compound, symmetry, functional, remark, ω_max(Γ) [cm-1]
Hf2AlN, No. 166, MACE-MPA-0 (machine-learned potential), without LO-TO splitting, 388
Y4C3, No. 220, PET-OMat-S (machine-learned potential), without LO-TO splitting, 484
La8P2Te4SeS, No. 12, DFT-PBEsol, without LO-TO splitting, 265
Nb6Pt7, No. 166, PET-OMat-S (machine-learned potential), without LO-TO splitting, 258